At the r2SCAN+rVV10 level, the reaction SiCl4 → SiCl3* + Cl* (dissociative adsorption) on bare wurtzite ZnO(10-10) (in-plane supercell area of 1.34 nm²) shows a ZPE correction to E_ads (before reaction) of 0.02 eV and a zero-point energy correction to ΔE_rxn (separated reactants → product) of 0.02 eV. At the r2SCAN+rVV10 level, the reaction MoF6 → MoF5* + F* (dissociative adsorption) on bare Pt(111) (1.07 nm² cell) (remark: a structure isn't fully relaxed; its electronic state is in doubt) shows a ΔZPE_ads before reaction of -0.01 eV.